Calculated properties

- monoclinic ordered Hf₀.₅Ti₀.₅O₂ in #5, under biaxial strain of +2% in the (001) plane: PBEsol ΔE vs. the undeformed cell 6.701 meV atom⁻¹, mean biaxial stress (tension positive) 4.391 GPa
- rhombohedral TiSi₃O₈ in #160, sheared by +2.25% between the [0001] and [11̄00] axes: rigid-ion Morse (force field) ΔE vs. the undeformed cell -0.149 meV atom⁻¹, tangential stress 0.891 GPa
- rhombohedral ordered Sn₀.₂₅Si₀.₂₅Ge₀.₅ in #160, under biaxial strain of +3% in the (0001) plane, other dimensions fixed: SevenNet-l3i5 (machine-learned potential) ΔE vs. the undeformed cell 19.72 meV atom⁻¹, mean biaxial stress (tension positive) 3.897 GPa
- rhombohedral Sn₃TiS₈ in #166, +3% strain applied along the [112̄0] axis: PET-MAD-S 1.6 (machine-learned potential) ΔE vs. the undeformed cell 4.169 meV atom⁻¹, uniaxial stress (tension positive) 1.895 GPa
- tetragonal NbTiSr₂O₆ in #123, under biaxial strain of +3% in the (001) plane, other dimensions fixed: MACE-MPA-0 (machine-learned potential) ΔE vs. the undeformed cell 26.44 meV atom⁻¹, mean biaxial stress (tension positive) 10.03 GPa
- trigonal ordered Sn₀.₁₂₅Si₀.₈₇₅C in #156, sheared by +6.75% between the [112̄0] and [0001] axes: MACE-MPA-0 (machine-learned potential) ΔE vs. the undeformed cell 18.06 meV atom⁻¹, tangential stress 7.554 GPa
- rhombohedral ordered ZnS₀.₄Se₀.₄Te₀.₂ in #160, under biaxial strain of +2.4% in the (101̄0) plane: PET-MAD-S 1.6 (machine-learned potential) ΔE vs. the undeformed cell 9.235 meV atom⁻¹, mean biaxial stress (tension positive) 2.671 GPa
- trigonal ordered Ga₀.₅Al₀.₅Sb in #156, under biaxial strain of -4.5% in the (112̄0) plane: PBE ΔE vs. the undeformed cell 39.13 meV atom⁻¹, mean biaxial stress (tension positive) -4.505 GPa
- monoclinic Al₃In₃PAs₅ in #8, uniaxial strain ∥ [001]: -4.5%, transverse dimensions constant: PET-MAD-S 1.6 (machine-learned potential) ΔE vs. the undeformed cell 19.23 meV atom⁻¹, uniaxial stress (tension positive) -5.625 GPa
- tetragonal Ga₂Fe₆C in #123, under biaxial strain of -2.4% in the (100) plane: PBEsol (remark: doubtful) ΔE vs. the undeformed cell 17.46 meV atom⁻¹
- SnSiO4 in Cmmm, +1% biaxial strain in the (010) plane, other dimensions held: rigid-ion Morse (force field) ΔE vs. the undeformed cell 4.405 meV atom⁻¹, mean biaxial stress (tension positive) 6.837 GPa
- MgZnO2 in R-3m, +3% uniaxial strain along [11-20], other dimensions held: PBEsol+D3 ΔE vs. the undeformed cell 7.827 meV atom⁻¹, uniaxial stress (tension positive) 8.571 GPa
- rhombohedral perovskite potassium metaniobate, under biaxial strain of +1.6% in the (0001) plane, other dimensions fixed: PBE ΔE vs. the undeformed cell 4.778 meV atom⁻¹, mean biaxial stress (tension positive) 3.744 GPa
- PtNiGeSi in Pmn21, +2.25% biaxial strain in the (100) plane: MACE-MPA-0 (machine-learned potential) ΔE vs. the undeformed cell 5.990 meV atom⁻¹, mean biaxial stress (tension positive) 2.962 GPa
- La2FeCoSi2 in P-4m2, -1.5% biaxial strain in the (001) plane: PBEsol ΔE vs. the undeformed cell 5.444 meV atom⁻¹, mean biaxial stress (tension positive) -3.118 GPa
- trigonal Sn₇Si₅ in #156, under biaxial strain of -3% in the (0001) plane, other dimensions fixed: GFN1-xTB (tight binding) ΔE vs. the undeformed cell 19.64 meV atom⁻¹, mean biaxial stress (tension positive) -3.834 GPa